DFT results

1. magnesium oxide (MgO), C substitutional on O, charge +2, spin 1, about C2v symmetry, nucleus: Mg with 5 O at 1.90 to 2.16 Å and 1 C at 2.10 Å, 2.1 Å from the atom with the most spin, mean of 2 alike: r2SCAN on HSE06 geometries (remark: this charge is never the stable one) quadrupole coupling eQVzz/h of ²⁵Mg 9.66 MHz, net spin on the atom (in its Voronoi cell) 0.038 electrons